| formula | space group | functional | result |
|---|---|---|---|
| triclinic InP₂RbSe₆ | P1̄ | r2SCAN+rVV10 | Bader partial charge averaged over Rb sites 0.82 e; Bader partial charge averaged over In sites 1.21 e; Bader partial charge averaged over P sites 0.42 e; Bader partial charge averaged over Se sites -0.48 e |
| double perovskite Ba₂O₆SbSc | - | r2SCAN | Bader partial charge averaged over Ba sites 1.58 e; Bader partial charge averaged over Sc sites 2.11 e; Bader partial charge averaged over Sb sites 3.04 e; Bader partial charge averaged over O sites -1.38 e |
| monoclinic MoNaO₅Sb | P2₁/c | r2SCAN | Bader partial charge averaged over Na sites 0.90 e; Bader partial charge averaged over Mo sites 2.71 e; Bader partial charge averaged over Sb sites 2.00 e; Bader partial charge averaged over O sites -1.12 e |
| monoclinic CuO₆P₂ | C2/c | r2SCAN+U | Bader partial charge averaged over Cu sites 1.41 e; Bader partial charge averaged over P sites 3.89 e; Bader partial charge averaged over O sites -1.53 e |